Simulation summary

Mo2AsP [Imm2] | r²SCAN | average interband ε₂ between 800 and 2500 nm 22
Ba2NiIrGa6 [R-3m] | r²SCAN | average interband ε₂ between 800 and 2500 nm 36
Pd3Au3Al2 [P-62m] | r²SCAN | average interband ε₂ between 800 and 2500 nm 31
Pd3AuAl4 [R3] | r²SCAN | average interband ε₂ between 800 and 2500 nm 23
CrHfN2 [R-3m] | r²SCAN | average interband ε₂ between 800 and 2500 nm 6.4
Ni2Pt3Au [P4/mmm] | r²SCAN | average interband ε₂ between 800 and 2500 nm 48
La2Pd3AlSn4 [P-4m2] | r²SCAN | average interband ε₂ between 800 and 2500 nm 23
ScSb2 [Pnma] | r²SCAN | average interband ε₂ between 800 and 2500 nm 29
Y6Zn5Ga [Cmmm] | r²SCAN | average interband ε₂ between 800 and 2500 nm 14
Ti2Rh3Ir3 [Pmmm] | r²SCAN | average interband ε₂ between 800 and 2500 nm 38
TiRuC [P-62m] | r²SCAN | average interband ε₂ between 800 and 2500 nm 21
La2SnBi [Cmcm] | r²SCAN+rVV10 | average interband ε₂ between 800 and 2500 nm 15